Computed values

(CH3)2NNH2* → N(CH3)2* + NH2* on ruthenium(0001) with a preadsorbed acac layer of 2.5 acac per nm², 1.59 nm² cell, acac: acetylacetonate; harmonic transition-state theory on rev-vdW-DF2 (remark: this method missed its lab check on clean surfaces' barriers; any barrier to entering the layer is left out; may be too fast, as any rise to the separated fragments isn't counted); log10 of the reactive sticking probability at 300 °C, assuming no blocking by the layer: -0.5